Q: What does ωB97M-V//r²SCAN+rVV10 give for the ligand transfer F* + Hacac → acac* + HF, which hands acac to a top Zr atom (originally bonded to 5 F and 3 O) on fluorinated (-111) surface of monoclinic ZrO2 with 18.0 F atoms per nm² (periodic surface cell, 1.33 nm² in area) (remark: not checked against measurements; the starting site has a lower form; the surface is metastable, as it has a lower form)?
A: The binding energy of the reactant on the surface before reaction (negative if bound) is -1.38 eV and the reaction energy with the surface in its lowest-energy configuration found, separated reactants to separated products is -0.61 eV.

Q: What does HSE06-D3(BJ)//r²SCAN+rVV10 give for the etch step (*Si)2(*SiF)Si• + CH3Cl(g) → (*Si)2(*SiF)SiCl + CH3(g) (the dangling bond taking Cl from CH3Cl) on Si(100)-(2×1), with one F on each dimer atom (1.18 nm² cell) (remark: not checked against measurements)?
A: The initial-state adsorption energy E_ad (negative for binding) is -0.37 eV, the reaction energy from separated reactants to separated products is -0.37 eV, the reaction energy ΔE_r (free reactants to adsorbed products, desorption excluded) is -0.50 eV and the desorption energy of the gas-phase product is 0.12 eV.

Task: estimate the rev-vdW-DF2//r²SCAN+rVV10 result for the ligand transfer O* + SOCl2 → O-SOCl* + Cl*, which hands Cl to a top Hf atom (originally bonded to 5 O) on bare a-HfO2 (periodic surface cell, 1.19 nm² in area) (remark: not checked against measurements; one patch of a glass that a learned potential made).
Answer: binding energy of the reactant on the surface before reaction (negative if bound) -1.00 eV and reaction energy from the separated reactants to the product -3.18 eV

Q: What does HSE06-D3(BJ)//r²SCAN+rVV10 give for the reaction SiH2Cl2(g) → SiHCl2* + H* (dissociative adsorption; SiHCl2 goes to the C atom and H to the Si atom) at an atom of a step's edge and a top atom bonded to it (bare Si and bare C) on 4H-SiC(000-1) with bilayer-height steps and H termination away from the reaction site (slab model with a 2.62 nm² lateral cell) (remark: not checked against measurements)?
A: The pre-reaction adsorption energy, negative when bound is -0.61 eV and the reaction energy relative to the separated reactants is -3.56 eV.

Task: estimate the RPBE//r²SCAN+rVV10 result for the etch step *Al + *OH + HCl(g) → *Al-Cl + H2O(g) (HCl turning OH into H2O) on hydroxylated α-Al2O3(0001), with 15.3 bridging OH per nm² (1.37 nm² cell) (remark: not checked against measurements).
Answer: binding energy of the reactant on the surface before reaction (negative if bound) -0.06 eV and reaction energy from the separated reactants to the separated products 0.34 eV

Q: What does ωB97M-V//r²SCAN+rVV10 give for the reaction O-AlMe(OiPr)* + H2O → O-Al(OH)(OiPr)* + CH4 (co-reactant's ligand exchange; following O-H* + AlMe2(OiPr) → O-AlMe(OiPr)* + CH4; the grafted Al is bonded to one O and one OH of the surface) on alpha-cristobalite SiO2 (101) surface, single silanol coverage 4.9 /nm² (slab model with a 1.63 nm² lateral cell) (remark: not checked against measurements)?
A: The pre-reaction adsorption energy, negative when bound is -0.80 eV, the reaction energy from separated reactants to separated products is -1.43 eV, the E(adsorbed products) − E(separated reactants), before desorption is -1.59 eV and the desorption energy of the gaseous product is 0.17 eV.

Task: estimate the r²SCAN+rVV10 result for the reaction SnH4(g) + H* → SnH3* + H2(g) (exchange with a surface group; the two bonds swap partners) at a surface Ge atom next to Si on H-terminated Si(001)-(2×1) (slab model with a 2.36 nm² lateral cell) (remark: not checked against measurements).
Answer: pre-reaction adsorption energy, negative when bound -0.22 eV, reaction energy from separated reactants to separated products -0.65 eV, E(adsorbed products) − E(separated reactants), before desorption -0.69 eV and desorption energy of the gaseous product 0.04 eV

Task: estimate the ωB97M-V//r²SCAN+rVV10 with a CCSD(T) cluster correction result for the reaction SiHCl3(g) + H* → SiHCl2* + HCl(g) (exchange with a surface group; the two bonds swap partners) at a surface Ge atom on H-covered Ge(111) (1.25 nm² cell) (remark: not checked against measurements).
Answer: pre-reaction adsorption energy, negative when bound -0.31 eV, reaction energy from separated reactants to separated products 0.37 eV, E(adsorbed products) − E(separated reactants), before desorption 0.16 eV and desorption energy of the gaseous product 0.21 eV

Q: What does r²SCAN+rVV10 give for the ligand transfer F* + AlCl(CH3)2 → Cl* + AlF(CH3)2, which hands Cl to a top Zn atom (originally bonded to 4 F and 1 O) on surface-fluorinated wurtzite ZnO(10-10), θ(F) = 11.9 nm⁻² (periodic surface cell, 1.34 nm² in area) (remark: not checked against measurements; the surface is metastable, as it has a lower form)?
A: The binding energy of the reactant on the surface before reaction (negative if bound) is -2.04 eV, the reaction energy from the separated reactants to the separated products is -0.80 eV, the energy of the adsorbed products relative to the separated reactants, before desorption is -2.62 eV and the product desorption energy is 1.82 eV.

Q: What does ωB97M-V//r²SCAN+rVV10 with a CCSD(T) cluster correction give for the reaction N-H* + SiH2(NHtBu)2 → N-SiH2(NHtBu)* + tBuNH2 (first ligand exchange) on β-Si3N4(0001) with 6.0 surface NH2 and 6.0 surface NH species per square nanometre (slab model with a 1.50 nm² lateral cell) (remark: not checked against measurements)?
A: The pre-reaction adsorption energy, negative when bound is -0.74 eV, the reaction energy from separated reactants to separated products is -0.49 eV, the E(adsorbed products) − E(separated reactants), before desorption is -1.09 eV and the desorption energy of the gaseous product is 0.60 eV.

Q: What does r²SCAN+rVV10 give for the reaction Al(CH3)3(g) → Al(CH3)2* + CH3* (dissociative adsorption; Al(CH3)2 goes to the N atom and CH3 to the Al atom) at two bonded surface atoms (bare Al and bare N) on clean AlN(11-20) (1.07 nm² cell) (remark: not checked against measurements)?
A: The pre-reaction adsorption energy, negative when bound is -3.02 eV.

Q: What does rev-vdW-DF2//r²SCAN+rVV10 give for the reaction AsH3(g) → AsH2* + H* (dissociative adsorption) at the two atoms of one dimer (bare Si and bare Si) on clean Si(001)-2×1, with one P atom just under the site (2.36 nm² cell) (remark: not checked against measurements; the adsorbed state is at another site)?
A: The pre-reaction adsorption energy, negative when bound is -0.84 eV.